## NbI₅ in P-1, triclinic
RPBE results
remark: it relaxed far from the starting structure
ΔHf: -0.47 eV per atom
measured: NbI5 (phase not stated): formation enthalpy -268.6 kJ/mol, or -0.464 eV/atom (298 K)

## α-Zn₂SiO₄
r2SCAN results
cohesive energy per atom: 4.95 eV per atom

## RhSi in P2₁/c, monoclinic
PBE+D3 results
ΔHf: -0.90 eV per atom
measured: RhSi (P213): formation enthalpy -122.17 kJ/mol

## NaV₂O₄ in C2/c, monoclinic
optB88-vdW results
V spin moment: 0.00 Bohr magnetons

## Ti₃AlC₂ in P6₃/mmc, hexagonal
PBE+D3 results
ΔHf: -0.80 eV per atom

## Ru2VGe in Fm-3m
LDA results
V spin moment: 0.74 Bohr magnetons

## double perovskite Ba₂NiWO₆
PBEsol results
Ni spin moment: 1.53 Bohr magnetons
measured: ordered moment 2.3 μB (perovskite, for Ni, neutron diffraction)

## Pd₂Si in P-62m, hexagonal
PBE results
ΔHf: -0.69 eV per atom
measured: formation enthalpy -240 kJ/mol (298 K)